Calculated properties

PBE0-D3(BJ)/SMD//B3LYP-D4 predicts that HF-mediated Ge–Si bond scission in the SiGe model cluster Ge(OH)₃-SiH₃ in water (3 added explicit waters, c(etchant) = 1 mol/L, along the associative path) (remark: this method missed its lab check; in ωB97M-V/SMD it lies below a neighboring minimum, so is no barrier from that side) has a relative Gibbs free energy of TS1 (Ge-F bond forming and 2 H transfers, 25 °C, separated reactants set to zero) of 41.3 kJ/mol, a Gibbs free energy of TS2 (Ge–Si bond cleavage) relative to the separated reactants at 25 °C of 161.8 kJ/mol and a free energy of the third transition state (2 hydrogen transfers) relative to the isolated reactants at 25 °C of 157.8 kJ/mol.
rev-vdW-DF2 predicts that crystalline BiCl₃ (molecular crystal, space group Pnma) (remark: the crystal's bond lengths may be wrong, to judge by measurements) has a dens. of 5.014 g/cm3, a smallest unit cell dimension of 6.295 Å, a median(a, b, c) of 7.540 Å, a greatest of the three unit-cell edge lengths of 8.800 Å and a lowest optical phonon frequency at q = 0 of 27 cm^-1.
harmonic transition-state theory on RPBE//rev-vdW-DF2 predicts that the reaction Mo(CH3C(CH2)(CH3)N)((CH3)3CN)(N(CH3)2)2* → Mo((CH3)3CN)(N(CH3)2)2* + CH3C(CH2)(CH3)N* on Si-terminated Mo3Si(110) has a log10 k_f(200 °C) in s⁻¹ of -0.7, a log10 k_f(300 °C) in s⁻¹ of 1.7, a log10 k_f(400 °C) in s⁻¹ of 3.5 and a base-10 logarithm of the per-site reverse rate constant in s⁻¹ at 300 °C and unit coverages of -7.3.
HSE06-D3//r²SCAN+rVV10 predicts that ZnEt2 adsorbed on α-cristobalite SiO2(101) with 2.4 OSiMe3 and 2.4 OH per nm² (molecular adsorption, coverage 0.61 nm⁻²) (remark: not checked against measurements; distant slab atoms move, so it may depend on the cell's size; one of several forms of this termination) has an adsorption energy E_ads (negative = exothermic) of -0.88 eV.
DFT-r2SCAN gives the 11 O atoms (those within 4 Å of the defect) at an O vacancy holding one H (charge -1; as H on metal; the missing O was bonded to 3 Ga; nearest metals Ga at 1.8 Å, Ga at 1.9 Å, Ga at 2.2 Å, Ga at 3.3 Å and Ga at 3.9 Å) in amorphous In-Ga mixed oxide with a molar In-to-Ga ratio of 1:5 (remark: not checked against measurements; a learned potential made the glass; metals trap two of the electrons, and in HSE06 such forms are almost never as stable as charge +1; without the cell's charged background, about 0.2 eV higher per unit of positive charge) a mean O 1s binding energy shift in the initial-state approximation, relative to the same atoms without the defect of 0.08 eV.
ωB97M-V//r²SCAN+rVV10 gives the etch step *Al + *OH + HCl(g) → *Al-Cl + H2O(g) (HCl turning OH into H2O) on amorphous Al₂O₃ surface bearing 7.2 OH per square nanometre (1.11 nm^2 surface supercell) (remark: not checked against measurements; one patch of a glass that a learned potential made; the surface is metastable, as it has a lower form) an energy of the separated products relative to the separated reactants of -0.45 eV, a ΔE from separated reactants to adsorbed products, prior to desorption of -0.81 eV and an energy change on desorption of the gaseous product of 0.36 eV.
r²SCAN-D4//ωB97X-D3(BJ) gives the gas-phase dissociative electron attachment e⁻ + CH2NHMe → CH3NHCH + H⁻ (parent molecule: methylaminomethyl radical) (remark: not checked against measurements) a thermodynamic threshold energy at 0 K of 2.52 eV.
PBEsol on HSE06 geometries gives substitutional nickel on the silicon site in 4H-CSi (4H polytype, charge -2, spin 1, on the hexagonal site of Si, about C3v symmetry, nucleus: Si with 4 C at 1.82 to 1.91 Å, 3.1 Å from the atom with the most spin, mean of 3 alike) (remark: the isotropic part lacks core polarization) an isotropic ²⁹Si hyperfine parameter A_iso of 4.36 MHz and a silicon-29 dipolar hyperfine coupling constant (A∥ − A_iso)/2 of -0.46 MHz.
RPBE gives TaAl3 in I4/mmm (D022 structure, in shear on (010) along [100], other stresses relaxed) (remark: the same calculation in r2SCAN missed its lab check) an ideal shear strength (first maximum of the true stress) of 20.9 GPa.
harmonic transition-state theory on r²SCAN+rVV10//rev-vdW-DF2 gives Co(CH₂CHCH)(CO)₃* dissociation into Co(CO)₃* and CH₂CHCH* on Co(0001) (remark: the same calculation in rev-vdW-DF2 missed its lab check on barriers; its magnetic state may differ from rev-vdW-DF2's; the saddle is mainly another motion than the bond's breaking) a log10 k_f(200 °C) in s⁻¹ of 10.2, a log10 k_f(300 °C) in s⁻¹ of 10.7 and a log10 k_f(400 °C) in s⁻¹ of 11.1.
DFT-PBEsol gives Sn-alloyed polar Pca2₁ ZrO₂ with Sn on 3.12% of cation sites (no applied stress, random alloy modelled by one Zr₃₁SnO₆₄ SQS, single-domain, axis convention: 1 the longest axis, 3 parallel to P on the fluorite-referenced branch) (remark: not checked against measurements) an elastic constant C44 of 82 GPa, an elastic constant C55 of 81 GPa and an elastic constant C66 of 119 GPa.
ωB97M-V//ωB97X-D3(BJ) predicts that the gas-phase dissociation GaH3(PH3)⁺ (in loosely held pieces) → GaH2(PH3)⁺ + H (remark: not checked against measurements) has an energy of dissociation at 0 K of 1.16 eV.
DFT-HSE06 gives hexagonal Laves phase LuOs₂ (remark: not checked against measurements) a ballistic conductance per unit area across the (0001) plane of 0.864 ×10¹⁵ S/m², a ballistic conductance per unit area across the (101̄0) plane of 0.483 ×10¹⁵ S/m², a ballistic conductance per unit area across the (112̄0) plane of 0.495 ×10¹⁵ S/m², a ballistic conductance per unit area across the (101̄1) plane of 0.631 ×10¹⁵ S/m² and an average Sharvin conductance per unit area over all plane orientations of 0.660 ×10¹⁵ S/m².
HSE06 ΔSCF on r²SCAN geometries gives an O atom (neighbours Ga at 1.86 Å (which has 4 O), In at 2.06 Å (5 O), In at 2.17 Å (3 O); 3.22 Å from the defect) at an O vacancy (charge 0; the missing O was bonded to 3 In; nearest metals In at 1.4 Å, In at 2.1 Å, In at 2.2 Å, In at 3.2 Å and In at 3.6 Å) in In-Ga-Zn oxide (amorphous, 10:1:1 metal atomic ratio) (remark: not checked against measurements; a learned potential made the glass) an O 1s core-level binding energy shift relative to the O average in the defect-free film of 0.55 eV.
DFT-r2SCAN predicts that an O atom (neighbours Ga at 1.82 Å (which has 4 O), Zn at 1.97 Å (5 O), In at 2.03 Å (6 O)) in In-Ga-Zn oxide (amorphous, 1:3:6 metal atomic ratio) (sample 4, generated by quenching, no defect introduced) (remark: not checked against measurements; a learned potential made the glass) has an initial-state contribution to the O 1s binding energy shift from the average over O atoms in the defect-free film of -0.30 eV.
DFT-r2SCAN gives bromine at an interstitial site in cubic AlNi in Pm3̄m (most favorable position, Br surrounded by 4 Ni and 4 Al atoms) a Br Bader charge of -0.99 e and a Br Bader volume of 17.4 Å^3.
HSE06 on r²SCAN geometries predicts that an O atom (bonded to 1 In, 1 Ga and 1 Zn; 3.14 Å from the defect) at an O vacancy holding one H (charge -1; as H on metal; the missing O was bonded to 1 In, 1 Ga and 1 Zn; nearest metals Zn at 2.0 Å, In at 2.1 Å, Ga at 2.2 Å, Ga at 2.6 Å and Ga at 2.9 Å) in amorphous InGaZnO₄ (a-InGaZnO₄) (remark: such values missed their lab check; a learned potential made the glass; it may ionize in a larger cell; metals trap two of the electrons, and in HSE06 such forms are almost never as stable as charge +1) has a ¹⁷O C_Q of 4.95 MHz.
a mean-field microkinetic model on r²SCAN+rVV10//rev-vdW-DF2 (worse than guessing on published processes) predicts that thermal atomic layer deposition of RuSi from sequential pulses of RuCl₄ and then SiH₄ on the Ru/Si-terminated (110) surface of CsCl-type RuSi (doses: 10 Pa for 2 s then 100 Pa for 10 s, with 5 s purges) (remark: this model missed its lab check; growth from the precursor alone may be false; some by-products' volatility is assumed; the precursor may be bound too weakly, as this method favours another spin; self-limited growth, off the film's composition; the amount may depend on the film's assumed reach) has a net Ru atom uptake per ALD cycle at 300 °C of 10 atoms/nm² and a net Si atom uptake per ALD cycle at 300 °C of 15 atoms/nm².
DFT-r2SCAN gives the bcc Mo(110) / 4 atomic planes of bcc Ta(110) / hcp Ru(0001) junction (listed from the bottom up, matched at 5:5:6 surface cells, strained by up to 2.6%, each crystal's close-packed rows turned from the last one's by 0° then 19°) (remark: an idealized interface) an interlayer spacing at the bottom Mo/Ta interface of 2.25 Å and a shortest Mo–Ta distance across the interface between the lower Mo and the Ta layer of 2.77 Å.
r²SCAN+rVV10 on rev-vdW-DF2 geometries gives an ordered monolayer of the carboxylic acid C9H18O2 (R-COOH → RCOO* + ½ H2, R = octyl) on bare Cu(100) substrate (5.26 molecules/nm², 2 per cell) (remark: this kind of calculation missed its lab check; such changes were mostly too negative) a WF shift vs. uncoated substrate of -0.84 eV.
non-spin-polarized r²SCAN+rVV10//rev-vdW-DF2 predicts that the surface reaction MoF₃_ads → MoF₂_ads + F_ads on single-crystal Mo(110) (remark: the same calculation in rev-vdW-DF2 missed its lab check; these minima needn't be the lowest) has an E_TS − E_min, with min the local minimum just before the transition state of 0.026 eV and a reverse activation energy relative to the adjacent product-side local minimum of 0.846 eV.
HSE06 (partly with r²SCAN force constants) + T-matrix and Boltzmann transport predicts that manganese at an interstitial site in wurtzite AlN in P6₃mc (N_defect = 1e20 cm^-3, charge state +1, free-carrier scattering omitted) (remark: the same calculation in r2SCAN missed its lab check on dopants that give free carriers; the defect's scattering is probably a little low) has a κ_L (⊥ c, 300 K) of 185 W m⁻¹ K⁻¹ and a c-axis lattice thermal conductivity κ_L at room temperature of 173 W m⁻¹ K⁻¹.
ωB97X-D3(BJ) predicts that the gas-phase oxidative addition Rh(CH2CHCH2)(CO) + H2O → RhH(CH2CHCH2)(OH)(CO) has an entropy change of the reaction at 298 K and 1 bar of -150.0 J/(mol K) and a ΔZPE of reaction of 3.3 kJ/mol.
optB88-vdW//r²SCAN+rVV10 gives the reaction [C5H7O2]* + Ru(PhEt)(Et-chd) → [C5H7O2]Ru(PhEt)* + Et-chd (Ru(PhEt)(Et-chd) = (1-ethyl-1,4-cyclohexadiene)(ethylbenzene)ruthenium) at a full inhibitor layer of acetylacetone (enol) (bound by Hacac + NH2* → C5H7O2* + NH3; 3.4 per nm²), less one molecule per cell, on amorphous Si₃N₄ film surface with NH₂ and NH site densities of 4.3 and 4.3 nm⁻², respectively (simulation cell cross-section 1.16 nm²) (remark: not checked against measurements; its edge-sharing tetrahedra may be unusually reactive; one patch of a glass that a learned potential made; the slab has a lower form) a reaction energy to the fully separated products, referenced to the separated reactants of 2.02 eV.
r²SCAN-D4/SMD//B3LYP-D4 gives the aqueous cleavage of the Si-N bond of Si(OSi(OH)3)(OH)2-NHSiH3 (a cluster model of nitride with silica on it) by HF2⁻ (3 further explicit waters, etchant at 1 mol/L, associative path) (remark: this method missed its lab check; the change with temperature is unreliable; ωB97M-V's Si-N barriers are far below those from measured etch rates) a common logarithm of the transition-state theory (TST) rate per bond per second in 1 molar etchant at 80 °C of 6.7.
HSE06+rVV10 on r²SCAN+rVV10 geometries gives single Pd atom on suspended 1H-MoS₂ monolayer with a nearest opposite-face pair of S vacancies at 6% biaxial tension (remark: the same calculation in r2SCAN+rVV10 missed its lab check) an E_sheet + E_free atom − E_sheet+atom at the most stable site of 4.61 eV, an E_TS − E_free atom for penetration through the sheet of -4.81 eV, an energy relative to an adatom on the pristine sheet at its deepest site of -2.12 eV and an energy change from an adatom on the pristine sheet to the transition state for crossing the sheet of -2.32 eV.
PBE0-D3(BJ)//ωB97X-D3(BJ) gives the abstraction SiCl₄(g) + SiH₃(g) → SiCl₃(g) + SiH₃Cl(g) (remark: the same calculation in ωB97M-V missed its lab check on activation energies) a ΔH‡(298 K) relative to separated reactants on the doublet surface of 52.5 kJ/mol.
RPBE on r²SCAN geometries predicts that the recoil ejection of SiF from the surface of pristine Si(100) in the p(2×2) buckled-dimer reconstruction after an uptake of 0.8 HF nm⁻² (whole SiF group kicked along the outward surface normal, 3 Si–Si bonds to the surface, group's Si atom 1.49 Å below the topmost atom, 1.18 nm² cell, 0 K) (remark: the same calculation in r2SCAN missed its lab check on differences between elements' cohesive energies) has an unrelaxed removal energy of neutral SiF (all atoms fixed) of 5.41 eV.
DFT-HSE06 gives wurtzite ZnO with Na on 4.17% of the cation sites and In on 4.17% of the cation sites (stress-free, one quasi-random Zn44Na2In2O48 cell) (remark: not checked against measurements) a kt² of 8.6 %.
CCSD(T)//ωB97X-D3(BJ) gives gaseous SiF2Br2 (name: dibromodifluorosilane) an ionisation energy (vertical) of 11.46 eV and an ionization energy (adiabatic) of 11.04 eV.
r²SCAN+rVV10 gives a surface O atom (bonded to 3 Zr, and to Zr of the adsorbate; 0.9 Å below the adsorbate-free surface's top heavy atom) beside the adsorbed product of the step O-H* + Zr(NMe2)4 → O-Zr(NMe2)3* + HNMe2 on monoclinic ZrO₂(1̄11) hydroxylated to 4.5 bridged OH groups/nm² (adsorbed at an areal density of 0.75/nm²) (remark: the product may have lower forms) a length of the shortest oxygen–zirconium bond of 2.20 Å, a longest O–Zr bond of 2.34 Å and an O–Zr(ads) bond length of 2.20 Å.
PBEsol ΔSCF on r²SCAN+rVV10 geometries predicts that clean GaP(110) has a bulk-like P 2p3/2 binding energy at about 4 Å depth (vacuum-level reference, calibrated using one measured line) of 133.90 eV.